DFT results

At the PBEsol level, the band of the O-H stretch of OH bonded to Hf (the 2nd highest in wavenumber of 3 such; one mode per cell) at the reacting site after the step O-Hf(C5H5)(OH)2* + H2O → O-Hf(OH)3* + CpH (earlier: HfCp(NMe2)3 binds at O-H and loses NMe2 as HNMe2, then H2O replaces the grafted group's NMe2 with OH, releasing HNMe2 (twice)) on α-cristobalite SiO₂(101) slab bearing 4.9 single silanols (≡Si-OH) per square nanometer of surface (1.6 nm² supercell) (remark: the product may have lower forms) shows an average bond length for the stretching mode of 0.968 Å.
According to PBEsol, the band of the antisymmetric Si-N stretch of N bonded to Hf and two Si (one mode per cell) at the reacting site before the step N-H* + N-Hf(NH2)3* → (N)2Hf(NH2)2* + NH3 (earlier: HfCl4 binds at N-H and loses Cl as HCl, then NH3 replaces the grafted group's Cl with NH2, releasing HCl (three times)) on β-Si3N4(0001) with 6.0 NH2 and 6.0 NH per nm² (1.5 nm² cell) has an average bond length for the stretching mode of 1.704 Å.
At the r²SCAN+rVV10 level, the band of the symmetric C-H stretch of CH2 bonded to C and Zn (one mode per cell) at the reacting site before the step O-H* + O-ZnEt* → (O)2Zn* + C2H6 (earlier: ZnEt2 binds at O-H and loses Et as C2H6) on amorphous InGaZnO₄ with 6.9 OH/nm² (1.2 nm² supercell) (remark: one small patch, and a learned potential made the glass) shows an average bond length for the stretching mode of 1.095 Å and a Cartesian IFC between the bonded atoms in the bond direction of 29.5 eV/Å².
According to rev-vdW-DF2, the band of the antisymmetric Si-Cl stretch of Cl bonded to Hf and Si (mixed with the antisymmetric Hf-O stretch of O bonded to three Hf and Si; one mode per cell) at the reacting site after the step O-H* + Si2Cl6 → O-Si(SiCl3)Cl2* + HCl (SiCl3 = trichlorosilyl) on OH-covered monoclinic HfO₂(-111) (2.3 terminal OH nm⁻², 2.3 bridging OH nm⁻²) (1.3 nm² supercell) (remark: the product may have lower forms) has an average bond length for the stretching mode of 2.239 Å.